## Rb2Cs2OCl2 (space group #139)
r²SCAN+rVV10 results
in-plane (ab) hole effective mass: 0.94 m_0

## CrOF3 (space group P41)
r²SCAN+U results
in-plane (ab) hole effective mass: 19 m_0
effective hole mass along the crystallographic c axis: 38 m_0